DFT results

## tetragonal LiScCoH₅ (lithium scandium cobalt hydride) in P4/nmm, -3% equibiaxial strain in (001)
DFT (PBE) results
remark: without LO-TO splitting
highest-frequency Γ mode without LO–TO splitting: 1854 1/cm

## β-Mn₂V₂O₇
DFT (PBE) results
shortest bond length from V to its first coordination sphere: 1.742 Å
distance from V to its farthest first-shell neighbor: 1.805 Å

## tetragonal K₂NaScF₆ (potassium sodium scandium fluoride) in P4/mmm, ordered P4/mmm structure with 33% unlike-atom pairs
PBE0 results
calculated Eg: 6.92 eV

## hexagonal MoTaN₂ (molybdenum tantalum nitride) in P-6m2
SCAN results
DOS near EF (about ±0.2 eV): 0.533 states/eV per atom
average vF: 3.594 10⁵ m/s

## B2 NiMn
DFT (PBE) results
DOS near EF (about ±0.2 eV): 0.737 states/eV per atom
near-EF spin polarization: -58.84 %
maximum local spin moment: 3.512 μ_B

## Zr2Nb3CN4 in Immm, -2% biaxial strain in the (001) plane
DFT (PBE) results
remark: doubtful: the k-mesh, or the interpolation on it, may be too coarse
DOS near EF (about ±0.2 eV): 0.400 states/eV per atom

## cubic SnPb₃Te₄ (tin lead telluride) in Pm-3m
DFT (PBEsol) results
average volume per atom: 32.6 Å³/atom

## monoclinic MgZn₅O₆ (magnesium zinc oxide) in Cm
DFT (PBE) results
reciprocal of the direction-averaged inverse hole effective mass: 0.581 mₑ